Computed values

1. Nb1 Si2 Ti3 [Cmcm]: r2SCAN volume per atom 15.6 A^3/atom
2. CoAu3Sn4 [P-3m1]: HSE12s+SOC (remark: doubtful: the run may have ended in a false, metastable or unconverged electronic or spin state) volume per atom 21.5 A^3/atom